First-principles data

TS of the ligand exchange SnH2(CH3)2(g) + BH3(g) → SnH3(CH3)(g) + BH2CH3(g), singlet reaction channel by ωB97X-D3(BJ) → B···C separation in the nascent bond 2.01 Å, MBO(B···C) for the bond being formed 0.46
reactant complex (RC) for the ligand-exchange reaction Nb(CH3)3Cl2 + BH3 → NbH(CH3)2Cl2 + BH2CH3 in the gas phase, singlet state by ωB97X-D3(BJ) → d(B–C) for the bond formed by the reaction 3.05 Å, B–C Mayer BO (bond made in the reaction) 0.00
transition state of the gas-phase ligand exchange Ti(CH3)2Cp2 + BH3 → TiH(CH3)Cp2 + BH2CH3, singlet reaction channel by ωB97X-D3(BJ) → B···C separation in the nascent bond 2.27 Å, MBO(B···C) for the bond being formed 0.23